Computed values

Compound	Case	Functional	Remark	Result
AlCl3 adsorbed on α-cristobalite SiO2(101) with 4.9 Si-CH3 per nm²	associative (non-dissociative) adsorption at 0.61 nm⁻²	RPA@PBEsol//r2SCAN+rVV10	not checked against measurements; counts from the monomer, though the vapour can be largely dimers	adsorption energy (negative if bound) -0.58 eV
XeF2 adsorbed on Si(100)-(2×1), with one Cl on each dimer atom	coverage 0.85 per nm², intact	RPBE-D3//r2SCAN+rVV10	not checked against measurements; at best metastable, as a reacted form is lower in r2SCAN+rVV10	adsorption energy (negative if bound) 0.00 eV
SiMe3(OEt) adsorbed on amorphous Si2N2O with 1.7 NH2, 3.4 OH and 3.4 NH per nm²	coverage 0.85 per nm², intact	rev-vdW-DF2//r2SCAN+rVV10	not checked against measurements; one small patch, and a learned potential made the glass; the surface is metastable, as it has a lower form	adsorption energy (negative if bound) -0.76 eV
NO on an amorphous Al2O3 film surface with [OH] = 7.2 nm⁻²	associative (non-dissociative) adsorption at 0.90 nm⁻²	rev-vdW-DF2//r2SCAN+rVV10	not checked against measurements; one small patch, and a learned potential made the glass; the surface is metastable, as it has a lower form	adsorption energy (negative if bound) -0.35 eV
RuCpEt(CO)2 adsorbed on amorphous Si3N4 with 4.3 NH2 and 4.3 NH per nm²	associative (non-dissociative) adsorption at 0.86 nm⁻²	rev-vdW-DF2//r2SCAN+rVV10	not checked against measurements; one small patch, and a learned potential made the glass; the surface is metastable, as it has a lower form; at best metastable, as a reacted form is lower in r2SCAN+rVV10	adsorption energy (negative if bound) -0.71 eV
NF3 adsorbed on fluorinated monoclinic HfO2(001), with 7.6 bridging F per nm²	coverage 0.95 per nm², intact	ωB97M-V//r2SCAN+rVV10	not checked against measurements; one of several forms of this termination; the surface is metastable, as it has a lower form; at best metastable, as a reacted form is lower in r2SCAN+rVV10	adsorption energy (negative if bound) -0.52 eV
adsorbed AlF on Mo(321)	-	optB88-vdW//rev-vdW-DF2	the same calculation in rev-vdW-DF2 missed its lab check	adsorption energy (negative if bound) -2.96 eV; formation energy (against Al(s), HF(g) and H2(g)) -3.12 eV
MeNH2 adsorbed on Ru(0001), with a quarter layer of O in hcp hollows (2×2)	associative (non-dissociative) adsorption at 0.99 nm⁻²	vdW-DF2	not checked against measurements	adsorption energy (negative if bound) -1.30 eV